Calculated properties

Compound & Theory & Remark & Vacuum work function [eV] \\
\hline
Cu(100) surface alloy with 25 at.% Si in the outermost layer & r2SCAN+rVV10 & the added element's arrangement is assumed & 4.6 \\